Calculated properties

Crystal & Space group & System & Theory & Remark & Result \\
\hline
4H-SiC & - & substitutional oxygen on the carbon site neighboring substitutional nitrogen on the carbon site, C(h)–C(h) pair, M = 1 μB (q = +2), M = 0 μB (q = +1), metastable at q = +1 & DD-r²SCAN & the pair isn't bound at some charges & total mass-weighted distortion ΔQ (+2/+1) 2.42 amu^½ Å; largest atomic displacement between the +2 and +1 charge states 0.26 Å \\
alpha-Al$_{2}$O$_{3}$ & R-3c & substitutional yttrium on the aluminum site neighboring substitutional carbon on the aluminum site, charge +2, spin 1/2, about C1 symmetry, nucleus: O with 3 Al at 1.82 to 2.01 Å, with the most spin & hybrid DFT (HSE06) & - & ¹⁷O principal hyperfine coupling constant (smallest in magnitude) 61.8 MHz; principal component of A(¹⁷O) with the second-largest magnitude 62.0 MHz; largest-magnitude principal value of the ¹⁷O hyperfine tensor -257 MHz; A$_{iso}$^core(¹⁷O) 89.4 MHz \\
defective SrHfO$_{3}$ in the perovskite structure with 1 O vacancy and 1 Hf-site Zn per 8 f.u. & - & most favorable arrangement found, cell and ions relaxed, space group P1, pseudo-cubic axes with a ≤ b ≤ c, monodomain fixed-strain response at 0 K & DFT (LDA) & the same calculation in r2SCAN+rVV10 missed its lab check & Tr(ε$_{static}$)/3 24.7; ε$_{a}$(0) 26.5; b-axis static k value 24.1; c-axis static dielectric constant 23.6 \\
H_O in the TiN(001)/a-ZrO$_{2}$/TiN(001) stack with 5.2 excess O per nm² & - & 1.9 Å from the outermost atomic plane of the electrode at interface 1, coordinated by 1 Ti and 2 Zr, 8.6×10¹³ cm⁻² & DFT (r2SCAN) & one site in one model & defect-induced gain in Bader electrons of the electrode 0.37; nearest-neighbour distance of the H atom (H–Ti) 2.010 Å; Bader charge of the H atom -0.62 e \\
atomic H on Si-terminated IrSi(011) (b < a < c setting) with 15.3 Si per nm² preadsorbed & - & surface cell area 1.57 nm² & optB88-vdW//rev-vdW-DF2 & the same calculation in rev-vdW-DF2 missed its lab check on clean surfaces; the surface itself rearranges; the layer is metastable & ΔE$_{f}$ (vs. H$_{2}$(g)) -0.93 eV; adsorption energy penalty vs. the clean surface (positive = weaker binding) -0.64 eV \\
hafnium on the molybdenum site near the a-HfO$_{2}$/1L-MoS$_{2}$ interface & - & monolayer MoS$_{2}$ side of interface 2, 3.0 Å in, site with 6 S neighbours & HSE06+D3(BJ) & one site in one model; a broken-symmetry spin state & total spin magnetic moment (q = 0) 0.00 μ_B; closest-neighbor bond length of the Hf atom, to S, charge state 0 2.476 Å; IAO charge of the Hf atom, charge state 0 0.42 e; Hirshfeld spin population of the most spin-polarized atom, Mo, charge state 0 -0.24 μ_B \\
non-crystalline In–Ga–Zn oxide with [In]:[Ga]:[Zn] = 1:2:1 & - & O atom (bonded to 2 Ga and 1 Zn at 1.85 to 1.89 Å), defect-free quenched configuration #7 & DFT (r2SCAN) & such values missed their lab check; a learned potential made the glass & oxygen-17 quadrupolar coupling C_Q 5.12 MHz; electric-field-gradient (EFG) asymmetry η 0.60 \\
hydroxylated monoclinic HfO2(001), with 7.6 bridging OH per nm² & - & surface O atom (bonded to 2 Hf, and to Zr of the adsorbate; 0.1 Å below the adsorbate-free surface's top heavy atom) beside reacted Zr(NMe2)4 (turned into C8H26N4Zr (with H2 from the slab, on O)), coverage 0.95 per nm² & r²SCAN ΔSCF on r²SCAN+rVV10 geometries & its lab check passed, but had no case like this; other products may be lower & E$_{B}$(O 1s) (adsorbate-free surface E$_{vac}$ = 0, calibrated to one experimental line) 535.36 eV; O 1s relative binding energy (substrate line set to zero) 0.06 eV; initial-state contribution to the substrate-referenced oxygen 1s binding-energy shift 0.08 eV; screening component of the substrate-referenced oxygen 1s binding-energy shift -0.02 eV \\
uncovered (111) face of rhodium & - & band of the antisymmetric Rh-N stretch of N bonded to two C and two Rh (mixed with the skeletal bend at N bonded to two C and two Rh; one mode per cell) at the reacting site after the step SiMe3(NMe2) → SiMe3* + NMe2*, cell area 1.0 nm² & r²SCAN+rVV10 & not checked against measurements; the product may have lower forms & infrared intensity per cell for polarization perpendicular to the surface 0.0 km/mol \\
SiO$_{2}$(101) surface (α-cristobalite) bearing 4.9 OH/nm² as single silanols & - & reaction O-Ni(acac)* + H2S → O-Ni(SH)* + Hacac (co-reactant's ligand exchange; following O-H* + Ni(acac)2 → O-Ni(acac)* + Hacac; the grafted Ni is bonded to one O and one OH of the surface), 1.63 nm² surface cell & transition-state theory on r²SCAN+rVV10 & this method missed its lab check on barriers; the products lie above the transition state & log10 k$_{ads}$→TS (k in s⁻¹) at 300 °C 9.5; log10 k$_{ads}$→TS (k in s⁻¹) at 400 °C 9.9 \\
(2×1)-reconstructed Si(100) surface with one Si–OH and one Si–H per dimer, all Si–OH on the same side of the row & - & Si atom (in a molecule with no bond to the surface; bonded to O and 3 C) of intact adsorbed SiMe3(OMe), θ = 0.85 nm⁻² & r²SCAN ΔSCF on r²SCAN+rVV10 geometries & not checked against measurements; the surface is metastable, as it has a lower form & core-level Si 2p3/2 binding-energy shift (relative to Si bonded to O and 3 C in gaseous SiMe3(OMe)) -0.10 eV; initial-state part of the Si 2p3/2 shift (relative to Si bonded to O and 3 C in gaseous SiMe3(OMe)) 0.96 eV; final-state (screening) part of the Si 2p3/2 shift (relative to Si bonded to O and 3 C in gaseous SiMe3(OMe)) -1.06 eV \\
SiFI3* scission to SiFI2* + I* on Si-terminated ZrSi2 (021) (axis convention c < a < b) & - & - & RPBE//rev-vdW-DF2 & not checked against measurements & reaction energy with each species adsorbed separately -1.29 eV \\
the reaction CH3F* → CH3* + F* on Si-terminated Mo5Si3(110) & - & - & rev-vdW-DF2 & this method missed its lab check; a structure isn't fully relaxed & activation energy from the adsorbed reactant 0.70 eV; E$_{a}$,app (from the gas-phase reactant) 0.49 eV \\
tungsten on the Al sublattice at the Σ3 (111)[1-10] symmetric tilt grain boundary in NiAl with the CsCl structure & - & 7.04 solutes per nm² of boundary & DFT (r2SCAN) & - & shortest W-Ni contact 2.62 Å; shortest W-Al contact 2.92 Å; Bader charge on the tungsten solute 0.51 e; expansion normal to the boundary relative to the clean boundary 0.09 Å \\
β-phase Si$_{3}$N$_{4}$(0001) with 6.0 NH$_{2}$ and 6.0 NH per nm² and 5.3 HF per nm² adsorbed on it & - & 1.50 nm² surface cell & r²SCAN+rVV10 & from a provisional projection & initial mean ICOHP of intact Si–N backbonds, surface Si later bonded to 1 added F -8.21 eV; mean ICOHP of remaining silicon–nitrogen back bonds after the modification at surface Si attached to 1 added F -8.46 eV \\
In-Zn-O in the amorphous phase (In:Zn at. ratio 1:5) & - & Zn atom (bonded to 3 O and 1 H; to 4 O without the defect; 1.72 Å from the defect) at an O vacancy holding two H (charge +2; as one H on metal and a hydroxyl; the missing O was bonded to 4 Zn; nearest metals Zn at 1.7 Å, Zn at 2.0 Å, Zn at 2.2 Å, Zn at 2.6 Å and In at 3.1 Å) & DFT (r2SCAN) & such values missed their lab check; a learned potential made the glass; includes a lasting rearrangement of the glass & ⁶⁷Zn quadrupole coupling C_Q (eQV_zz/h) 18.4 MHz; electric-field-gradient (EFG) asymmetry η 0.84 \\
AlGa$_{7}$As$_{8}$ & F-43m & substitutional phosphorus on the gallium site, chemically ordered alloy, 4a site, 4 As neighbors, mean bond length 2.46 Å & G0W0 from r²SCAN + r²SCAN relaxation energies & spin-orbit coupling matters here, and is left out; not converged with the cell's size; not checked against measurements & transition level ε(+2/+1) measured from the VBM 0.72 eV; transition level ε(+1/0) measured from the VBM 1.02 eV \\
R3m phase of InGaZnO$_{4}$ with antimony impurities occupying 4% of the zinc lattice sites (4.9×10²⁰ per cm³) & - & crystal with separate Ga and Zn layers, neutral dopants in a periodic supercell, undoped r2SCAN lattice parameters, C$_{s}$ site symmetry, without SOC & DFT (r2SCAN) & not checked against measurements & electron Fermi energy (E$_{F}$ − E$_{c}$) from the unperturbed host band structure at the same carrier concentration 0.788 eV; rigid-band density of states at the Fermi level of the undoped host at the same electron concentration 1.1e+21 per eV per cm³ \\
uncovered (0001) face of ruthenium & - & gain peak (mostly the C-O stretch of CO bonded to Ru) in the infrared difference spectrum (after less before, reacting groups only, field normal to the surface, 20 cm-1 line width) of the step Ni(CO)4 → Ni(CO)3* + CO*, cell area 1.0 nm² & r²SCAN+rVV10 & not checked against measurements; the product may have lower forms & IR intensity gain per cell, expressed as a single line of equal peak height 100 km/mol \\
gold (100) surface, bare before adsorption, with 17.8 × 10¹⁴ F atoms/cm² adsorbed & - & reaction F(g) → F(surface), 1.34 nm² surface cell & rev-vdW-DF2//r²SCAN+rVV10 & r2SCAN+rVV10 missed its lab check; a rebuilt layer, which a real surface needn't reach & average reaction energy from zero to this coverage -2.81 eV \\
a regular Si-O bond near the interface of HfO2/SiO2 on Si(110) & - & 1.0 Å into the amorphous SiO2 from interface 1, the upper (110) face of Si against SiO2, total charge 0, reaction: among the atoms of Si-O + H2, a step that breaks H-H and forms O-H and Si-H & hybrid DFT (HSE06) & one path at one site in one model; may include a change elsewhere in the stack; the reactants have a lower arrangement; not checked against measurements & energy of the reaction-path starting point relative to the neutral site and H$_{2}$ at infinite separation 0.91 eV \\
Ga3AlP4 & P-43m & interstitial Pt, an ordered alloy & hybrid DFT (HSE06) & a lower state may be missing; spin-orbit coupling matters here, and is left out; less sure for a partly filled d or f shell; this method missed its lab check & transition level ε(+1/0) measured from the VBM 0.48 eV; transition level ε(+1/0) measured down from the CBM 1.80 eV \\
antiparallel bilayer of CdI$_{2}$-type ZnCl$_{2}$ with AbC AcB stacking & - & sites labeled bottom to top, uppercase for anions and lowercase for cations & rev-vdW-DF2 & not checked against measurements & VBM energy with the top-side vacuum level set to zero -7.944 eV; conduction-band minimum (CBM) measured from the upper-surface vacuum level -3.680 eV \\
Mo(CO)4(ads) on the mixed Mo–Si termination of tetragonal MoSi2(110) & - & - & optB88-vdW//rev-vdW-DF2 & the same calculation in rev-vdW-DF2 missed its lab check; a ligand is bound by another atom than usual & formation energy referenced to solid Mo and gas-phase CH$_{4}$, H$_{2}$O and H$_{2}$ 4.67 eV \\
wurtzite AlN & P63mc & Zn on Al's site, charge 0, spin 1/2, about C3v symmetry, nucleus: N with 4 Al at 1.89 to 1.90 Å, 2.92 Å from the atom with the most spin, mean of 3 alike & hybrid DFT (HSE06) & - & ¹⁴N Fermi contact hyperfine constant 2.56 MHz; dipolar hyperfine coupling T of ¹⁴N (A∥ = A$_{iso}$ + 2T) 2.45 MHz; ¹⁴N nuclear quadrupole coupling constant 0.27 MHz; EFG asymmetry (V$_{xx}$ − V$_{yy}$)/V$_{zz}$ 0.22; spin-up minus spin-down electron count in the atom's Voronoi cell 0.043 electrons; s-orbital spin population in the atom's PAW sphere 0.002 electrons \\
gaseous SbF4 & - & name: antimony tetrafluoride & G0W0@ωB97X-D3(BJ)//ωB97X-D3(BJ) & not checked against measurements & electron binding energy of occupied level 1, numbered downward from the highest with degenerate levels taken together 11.6 eV; electron binding energy of occupied level 2, numbered downward from the highest with degenerate levels taken together 15.4 eV; electron binding energy of occupied level 3, numbered downward from the highest with degenerate levels taken together 15.8 eV; electron binding energy of occupied level 4, numbered downward from the highest with degenerate levels taken together 16.3 eV; electron binding energy of occupied level 5, numbered downward from the highest with degenerate levels taken together 17.0 eV; electron binding energy of occupied level 6, numbered downward from the highest with degenerate levels taken together 17.6 eV \\
wurtzite ZnO with Mn on 8.33% of the cation sites & - & stress-free, one quasi-random Zn44Mn4O48 cell, lowest unconstrained path found for polarization reversal in 48 formula units & DFT (LDA) & not checked against measurements; a structure has almost no gap, so the k-mesh may be too coarse & ferroelectric switching barrier 65.0 meV per formula unit \\
α-Ge & - & substitutional cadmium, at the measured lattice, charge -1, spin 1/2, about Cs symmetry, nucleus: Cd with 4 Ge at 2.51 to 2.58 Å, part of the defect, 2.58 Å from the atom with the most spin & hybrid DFT (HSE06) & probably depends on the cell's size; sensitive to the k-mesh; rough, as it's sensitive to the k-mesh; the isotropic part lacks core polarization & A$_{iso}$(¹¹¹Cd) 96.3 MHz; ¹¹¹Cd dipolar hyperfine constant A$_{dip}$ (A∥ = A$_{iso}$ + 2A_dip) -50.1 MHz \\
gas-phase dissociative ionization e⁻ + Ti(NHtBu)(OMe)3 → Ti(NHtBu)(OMe)2⁺ + OCH3 + 2 e⁻ & - & - & PBE0-D3(BJ)//ωB97X-D3(BJ) & not checked against measurements & thermochemical threshold at 0 K 10.11 eV \\
V_O + 2H defect close to the HfO$_{2}$/Ge(001) interface & - & a-HfO$_{2}$, 0.4 Å from interface 1 = upper Ge(001) surface in contact with HfO$_{2}$ & HISS & one site in one model; includes a wider rearrangement of the stack; its rebonding leaves an atom further out short of a bond; not checked against measurements & E$_{b}$ relative to 2 free H atoms (positive if bound), at fixed charge q = -1 4.56 eV \\
InGaZnO$_{4}$ in a low-density amorphous state at 5.53 g/cm³ & - & Ga atom (bonded to 4 O; 3.51 Å from the defect) at two interstitial H from a split H2 (charge 0; as one H on metal and a hydroxyl; the metals nearest to either H are Zn at 1.6 Å, Ga at 2.4 Å, Zn at 2.5 Å, Ga at 2.6 Å and Zn at 2.7 Å) & HSE06 on r²SCAN geometries & such values missed their lab check; a learned potential made the glass & ⁷¹Ga quadrupole coupling constant (C_Q) 19.1 MHz \\
borosilicate glass with 4 B per 15 Si and one extra Ir atom & - & averaged over the lowest-energy site in each cell & DD-PBE0 on r²SCAN geometries & not checked against measurements; the glass is a bond-switching model & transition level ε(+3/+2) measured from the VBM 1.55 eV; transition level ε(+2/+1) measured from the VBM 4.06 eV; transition level ε(+1/0) measured from the VBM 5.19 eV; transition level ε(0/-1) measured from the VBM 7.52 eV \\